monoclinic Tl3CeCl7 [Cm] by r2SCAN+rVV10 → number of electrons in occupied 3p states per Cl atom 5.3, normalized first moment of the occupied Cl 3p projected density of states about the VBM -1.80 eV
tetragonal Mg2InGa9 [P4/mmm] by DFT-r2SCAN → number of electrons in occupied 5s states per In atom 1.1, centre of gravity of the occupied In 5s states with respect to the Fermi energy -4.76 eV, number of electrons in occupied 5p states per In atom 1.7, centre of gravity of the occupied In 5p states with respect to the Fermi energy -4.80 eV, number of electrons in occupied 4s states per Ga atom 1.3, centre of gravity of the occupied Ga 4s states with respect to the Fermi energy -5.47 eV
monoclinic BaBi2 [P21/m] by r2SCAN+rVV10 → number of electrons in occupied 5p states per Ba atom 6.0, centre of gravity of the occupied Ba 5p states with respect to the Fermi energy -14.13 eV, number of electrons in occupied 6s states per Bi atom 1.9, centre of gravity of the occupied Bi 6s states with respect to the Fermi energy -10.88 eV, number of electrons in occupied 6p states per Bi atom 3.7, centre of gravity of the occupied Bi 6p states with respect to the Fermi energy -2.42 eV
orthorhombic SrPd5Si2 [Immm] by DFT-r2SCAN → number of electrons in occupied 4d states per Pd atom 9.3, centre of gravity of the occupied Pd 4d states with respect to the Fermi energy -3.49 eV, number of electrons in occupied 3p states per Si atom 2.8, centre of gravity of the occupied Si 3p states with respect to the Fermi energy -4.09 eV
monoclinic CoGeS [P21] by DFT-r2SCAN → number of electrons in occupied 3d states per Co atom 7.9, normalized first moment of the occupied Co 3d projected density of states about the VBM -1.90 eV, number of electrons in occupied 4s states per Ge atom 1.5, normalized first moment of the occupied Ge 4s projected density of states about the VBM -8.09 eV, number of electrons in occupied 4p states per Ge atom 2.5, normalized first moment of the occupied Ge 4p projected density of states about the VBM -3.50 eV
triclinic C14H15N3OS2 [P-1] by r2SCAN+rVV10 → number of electrons in occupied 2p states per N atom 3.2, normalized first moment of the occupied N 2p projected density of states about the VBM -4.69 eV, number of electrons in occupied 3p states per S atom 4.1, normalized first moment of the occupied S 3p projected density of states about the VBM -1.99 eV
monoclinic Hg2As3Cl [C2/c] by r2SCAN+rVV10 → number of electrons in occupied 5d states per Hg atom 9.9, normalized first moment of the occupied Hg 5d projected density of states about the VBM -6.50 eV, number of electrons in occupied 4s states per As atom 1.8, normalized first moment of the occupied As 4s projected density of states about the VBM -10.57 eV, number of electrons in occupied 4p states per As atom 3.5, number of electrons in occupied 3p states per Cl atom 5.7
monoclinic AuAsSe [P21/c] by r2SCAN+rVV10 → number of electrons in occupied 4p states per Se atom 4.4, normalized first moment of the occupied Se 4p projected density of states about the VBM -3.31 eV
orthorhombic Cs4Ni3F10 [Cmce] by r2SCAN+U → number of electrons in occupied 5p states per Cs atom 6.0, normalized first moment of the occupied Cs 5p projected density of states about the VBM -5.65 eV, number of electrons in occupied 3d states per Ni atom 8.2, normalized first moment of the occupied Ni 3d projected density of states about the VBM -1.69 eV, number of electrons in occupied 2p states per F atom 5.8, normalized first moment of the occupied F 2p projected density of states about the VBM -2.40 eV
HfRuGe [P-62m] by DFT-r2SCAN → number of electrons in occupied 5d states per Hf atom 3.0, centre of gravity of the occupied Hf 5d states with respect to the Fermi energy -3.00 eV, number of electrons in occupied 4d states per Ru atom 7.4, centre of gravity of the occupied Ru 4d states with respect to the Fermi energy -2.70 eV, number of electrons in occupied 4s states per Ge atom 1.2, centre of gravity of the occupied Ge 4s states with respect to the Fermi energy -9.97 eV
monoclinic SrCa3Ru4O12 [Pm] by DFT-r2SCAN → number of electrons in occupied 4d states per Ru atom 5.9, centre of gravity of the occupied Ru 4d states with respect to the Fermi energy -4.08 eV, number of electrons in occupied 2p states per O atom 5.0, centre of gravity of the occupied O 2p states with respect to the Fermi energy -4.49 eV
Ti11CuP8 [Pbam] by DFT-r2SCAN → number of electrons in occupied 3d states per Ti atom 3.0, centre of gravity of the occupied Ti 3d states with respect to the Fermi energy -2.24 eV, number of electrons in occupied 3d states per Cu atom 9.6, centre of gravity of the occupied Cu 3d states with respect to the Fermi energy -3.80 eV, number of electrons in occupied 3p states per P atom 3.9, centre of gravity of the occupied P 3p states with respect to the Fermi energy -4.15 eV
trigonal RbCaMn2I8 [P-3] by r2SCAN+U+rVV10 → number of electrons in occupied 4p states per Rb atom 6.0, centre of gravity of the occupied Rb 4p states with respect to the Fermi energy -10.45 eV, number of electrons in occupied 3d states per Mn atom 5.3, centre of gravity of the occupied Mn 3d states with respect to the Fermi energy -3.66 eV, number of electrons in occupied 5p states per I atom 5.5, centre of gravity of the occupied I 5p states with respect to the Fermi energy -1.46 eV
V8MoCr2 [C2/m] by DFT-r2SCAN → number of electrons in occupied 3d states per V atom 4.0, centre of gravity of the occupied V 3d states with respect to the Fermi energy -1.45 eV, number of electrons in occupied 4d states per Mo atom 5.5, centre of gravity of the occupied Mo 4d states with respect to the Fermi energy -2.23 eV, number of electrons in occupied 3d states per Cr atom 5.2, centre of gravity of the occupied Cr 3d states with respect to the Fermi energy -1.72 eV
monoclinic Sr6Se5 [C2/m] by r2SCAN+rVV10 → number of electrons in occupied 4p states per Se atom 5.4, normalized first moment of the occupied Se 4p projected density of states about the VBM -3.51 eV
orthorhombic RaMgS2 [Pmmn] by r2SCAN+rVV10 → number of electrons in occupied 3p states per S atom 5.5, normalized first moment of the occupied S 3p projected density of states about the VBM -1.44 eV
tetragonal Ti4InGe7 [I-4m2] by DFT-r2SCAN → number of electrons in occupied 4s states per Ge atom 1.4, centre of gravity of the occupied Ge 4s states with respect to the Fermi energy -8.91 eV, number of electrons in occupied 4p states per Ge atom 2.8, centre of gravity of the occupied Ge 4p states with respect to the Fermi energy -3.86 eV
tetragonal CdMnGa4S8 [P-4] by DFT-r2SCAN → number of electrons in occupied 4p states per Ga atom 1.7, number of electrons in occupied 3p states per S atom 4.7, normalized first moment of the occupied S 3p projected density of states about the VBM -2.36 eV
tetragonal BaPdPtIn2 [P4/nmm] by DFT-r2SCAN → number of electrons in occupied 5s states per In atom 1.4, centre of gravity of the occupied In 5s states with respect to the Fermi energy -5.54 eV, number of electrons in occupied 5p states per In atom 2.1, centre of gravity of the occupied In 5p states with respect to the Fermi energy -2.68 eV
cubic HfTcRhSn [F-43m] by DFT-r2SCAN → number of electrons in occupied 5d states per Hf atom 2.9, centre of gravity of the occupied Hf 5d states with respect to the Fermi energy -3.36 eV, number of electrons in occupied 4d states per Tc atom 6.5, centre of gravity of the occupied Tc 4d states with respect to the Fermi energy -2.32 eV, number of electrons in occupied 4d states per Rh atom 8.3, centre of gravity of the occupied Rh 4d states with respect to the Fermi energy -3.67 eV
NiPt2Sn4 [C2/m] by DFT-r2SCAN → number of electrons in occupied 3d states per Ni atom 8.9, centre of gravity of the occupied Ni 3d states with respect to the Fermi energy -1.93 eV, number of electrons in occupied 5d states per Pt atom 9.0, centre of gravity of the occupied Pt 5d states with respect to the Fermi energy -3.61 eV, number of electrons in occupied 5s states per Sn atom 1.5, centre of gravity of the occupied Sn 5s states with respect to the Fermi energy -7.29 eV
tetragonal ZrCoGa2 [I4mm] by DFT-r2SCAN → number of electrons in occupied 4d states per Zr atom 3.1, centre of gravity of the occupied Zr 4d states with respect to the Fermi energy -2.41 eV, number of electrons in occupied 3d states per Co atom 8.0, centre of gravity of the occupied Co 3d states with respect to the Fermi energy -1.59 eV, number of electrons in occupied 4s states per Ga atom 1.1, centre of gravity of the occupied Ga 4s states with respect to the Fermi energy -6.93 eV
orthorhombic Cs3AuCl2 [Immm] by r2SCAN+rVV10 → number of electrons in occupied 5p states per Cs atom 6.0, normalized first moment of the occupied Cs 5p projected density of states about the VBM -7.49 eV, number of electrons in occupied 5d states per Au atom 10, normalized first moment of the occupied Au 5d projected density of states about the VBM -1.36 eV, number of electrons in occupied 3p states per Cl atom 5.8, normalized first moment of the occupied Cl 3p projected density of states about the VBM -1.90 eV
orthorhombic LaFe5Al7 [Imm2] by DFT-r2SCAN → number of electrons in occupied 5d states per La atom 2.7, centre of gravity of the occupied La 5d states with respect to the Fermi energy -2.51 eV, number of electrons in occupied 4f states per La atom 0.2, centre of gravity of the occupied La 4f states with respect to the Fermi energy -1.75 eV, number of electrons in occupied 3d states per Fe atom 6.8, centre of gravity of the occupied Fe 3d states with respect to the Fermi energy -2.48 eV
cubic Sr2TiIrO6 [Fm-3m] by DFT-r2SCAN → number of electrons in occupied 3d states per Ti atom 2.1, centre of gravity of the occupied Ti 3d states with respect to the Fermi energy -4.82 eV, number of electrons in occupied 5d states per Ir atom 6.6, centre of gravity of the occupied Ir 5d states with respect to the Fermi energy -4.00 eV, number of electrons in occupied 2p states per O atom 5.1, centre of gravity of the occupied O 2p states with respect to the Fermi energy -4.18 eV
cubic LaMgCuAg [F-43m] by DFT-r2SCAN → number of electrons in occupied 4d states per Ag atom 9.7, centre of gravity of the occupied Ag 4d states with respect to the Fermi energy -5.15 eV
tetragonal Ti2TaZn [P4/mmm] by DFT-r2SCAN → number of electrons in occupied 3d states per Ti atom 3.0, centre of gravity of the occupied Ti 3d states with respect to the Fermi energy -1.21 eV, number of electrons in occupied 5d states per Ta atom 4.2, centre of gravity of the occupied Ta 5d states with respect to the Fermi energy -1.43 eV, number of electrons in occupied 3d states per Zn atom 9.9, centre of gravity of the occupied Zn 3d states with respect to the Fermi energy -7.13 eV
arsenopyrite-type RuSbS by DFT-r2SCAN → number of electrons in occupied 3p states per S atom 4.3, normalized first moment of the occupied S 3p projected density of states about the VBM -4.55 eV
monoclinic AmBr2F [Cm] by r2SCAN+rVV10 → number of electrons in occupied 2p states per F atom 5.5, normalized first moment of the occupied F 2p projected density of states about the VBM -5.36 eV
monoclinic TiNb5C5 [C2/m] by DFT-r2SCAN → number of electrons in occupied 3d states per Ti atom 2.7, centre of gravity of the occupied Ti 3d states with respect to the Fermi energy -3.69 eV, number of electrons in occupied 4d states per Nb atom 4.0, number of electrons in occupied 2p states per C atom 3.3, centre of gravity of the occupied C 2p states with respect to the Fermi energy -4.22 eV
triclinic C12H12Cl4N2Pd [P-1] by r2SCAN+rVV10 → number of electrons in occupied 2p states per N atom 3.0, normalized first moment of the occupied N 2p projected density of states about the VBM -6.84 eV, number of electrons in occupied 1s states per H atom 0.6, normalized first moment of the occupied H 1s projected density of states about the VBM -6.56 eV, number of electrons in occupied 4d states per Pd atom 8.7, normalized first moment of the occupied Pd 4d projected density of states about the VBM -1.48 eV
La2Rh2Ir5 [R-3m] by DFT-r2SCAN → number of electrons in occupied 5d states per Ir atom 7.9, centre of gravity of the occupied Ir 5d states with respect to the Fermi energy -2.89 eV